First-principles data

Crystal; System; Method; Remark; Result
CH3CH(CH)CH3/NiAl(110) with mixed Al/Ni termination; -; rev-vdW-DF2; this method missed its lab check; formation energy w.r.t. CH4(g) + H2(g) 3.16 eV
a-InGaZnO (In:Ga:Zn = 2:3:1) with one O atom replaced by F; at an O site originally bonded to Ga at 1.87 Å, Ga at 1.93 Å, In at 2.18 Å, Fermi level at the conduction band minimum, against ½F2 and ½O2; r²SCAN; "a learned potential made the glass; not checked against measurements; one site in one model; in a larger cell the conduction band may take its electrons"; defect formation energy E^f[X^q] for q = -1 1.80 eV
oxygen interstitial (O_i) in a-In-Ga-Zn-O with In:Ga:Zn = 1:1:2; at a site where it rests at charge 0 as a peroxide ion, with O bonded to Zn at 1.98 Å, In at 2.30 Å, In at 2.33 Å, and O bonded to Zn at 2.05 Å, Zn at 2.30 Å, Fermi level at the conduction band minimum, against ½O2; HSE06; "a learned potential made the glass; not checked against measurements, and a related check on crystals missed; one site in one model"; "defect formation energy E^f[X^q] for q = 0 0.97 eV; defect formation energy E^f[X^q] for q = -2 -1.70 eV"
one added water molecule (whole or as two hydroxyls) in amorphous Ga-Zn oxide (Ga:Zn = 5:1); at a site beside a void where it rests at charge 0 as two hydroxyls, with O bonded to Ga at 1.90 Å, Ga at 1.93 Å, Zn at 2.18 Å, and O bonded to Ga at 1.89 Å, Fermi level at the conduction band minimum, against water vapour; HSE06 (relaxed in HSE06); "a learned potential made the glass; not checked against measurements, and a related check on crystals missed; without dispersion; one site in one model; includes a lasting rearrangement of the glass"; defect formation energy E^f[X^q] for q = 0 -0.59 eV
N vacancy near the Si3N4/polar-Al0.25Ga0.75N interfaces; 2.3 Å into the amorphous Si3N4 from interface 2, the N face, (000-1), of Al0.25Ga0.75N against Si3N4, at a site bonded to 3 Si, Fermi level at the VBM of Al0.25Ga0.75N, against N2 molecules; HSE06; "one site in one model; a nearby site is lower; a lower state of another sort isn't counted; the defect moves or rebonds away from this site; not checked against measurements"; "E^f (q = +1) 0.08 eV; E^f (q = 0) 3.12 eV"
fluorine interstitial defect in a-Ga-Zn-O, Ga/Zn = 1/1; at a site where it rests at charge -1 as a fluoride ion, with F bonded to Zn at 2.03 Å, Zn at 2.05 Å, Fermi level at the conduction band minimum, against ½F2; DD-PBE0; "a learned potential made the glass; not checked against measurements; one site in one model"; defect formation energy E^f[X^q] for q = -1 -4.20 eV
SiH3SiH2(ads) on Mo3Si(110) with Si termination; -; optB88-vdW//rev-vdW-DF2; "the same calculation in rev-vdW-DF2 missed its lab check; an adsorbate has partly split"; formation energy w.r.t. SiH4(g) + H2(g) -1.66 eV
SiClCH3 adsorbate on Ni(111); -; rev-vdW-DF2; this method missed its lab check; energy of formation from CH4(g), SiH4(g), HCl(g) and H2(g) -2.08 eV
atomic H adsorbed on Rh(111) precovered with 7.9 NH per nm²; 1.01 nm² cell; optB88-vdW//rev-vdW-DF2; the same calculation in rev-vdW-DF2 missed its lab check on clean surfaces; "ΔEf (vs. H2(g)) 0.01 eV; weakening of adsorption relative to the clean surface (positive if weaker) 0.47 eV"
CF2 adsorbed on Cu(111); -; RPBE//rev-vdW-DF2; the same calculation in rev-vdW-DF2 missed its lab check; formation energy (gas-phase references: HF, CH4, H2) 3.87 eV
interstitial F in amorphous InGaZnO4 of low density (5.53 g/cm³); at a site where it rests at charge -1 as a fluoride ion, with F bonded to Ga at 2.01 Å, In at 2.26 Å, Fermi level at the conduction band minimum, against ½F2; HSE06 (relaxed in HSE06); "a learned potential made the glass; not checked against measurements; one site in one model"; defect formation energy E^f[X^q] for q = -1 -3.34 eV
Ta(CH3C(CH2)(CH3)N)/Al3Ta(110) (Al-terminated); -; RPBE//rev-vdW-DF2; the same calculation in rev-vdW-DF2 missed its lab check; formation energy w.r.t. Ta(s) + CH4(g) + NH3(g) + H2(g) 4.92 eV
SiH2N(CH3)2/CoSi(100) with mixed Co/Si termination; -; RPBE//rev-vdW-DF2; the same calculation in rev-vdW-DF2 missed its lab check; energy of formation from CH4(g), NH3(g), SiH4(g) and H2(g) 1.27 eV
an O vacancy holding one H in amorphous In-Zn oxide (In:Zn = 1:1); mean over 4 sites with 1 In + 3 Zn around the site, Fermi level at the conduction band minimum, against ½O2 and ½H2; HSE06; "a learned potential made the glass; not checked against measurements; some of its traps are shallow in r2SCAN, and may ionise in a larger cell"; defect formation energy E^f[X^q] for q = -1 4.62 eV
MoO2(C2H5)Cl adsorbate on Mo(110); -; rev-vdW-DF2; this method missed its lab check; formation energy E_f with respect to solid molybdenum and gaseous CH4, HCl, H2O and H2 -2.98 eV
oxygen interstitial defect in a-In-Ga-O, In/Ga = 1/5; at a site where it rests at charge 0 as a peroxide ion, with O bonded to Ga at 1.85 Å, Ga at 2.34 Å, and O bonded to Ga at 1.96 Å, In at 2.18 Å, Fermi level at the conduction band minimum, against ½O2; HSE06; "a learned potential made the glass; not checked against measurements, and a related check on crystals missed; a single hole may be bound too weakly; one site in one model; includes a lasting rearrangement of the glass"; defect formation energy E^f[X^q] for q = -1 -0.08 eV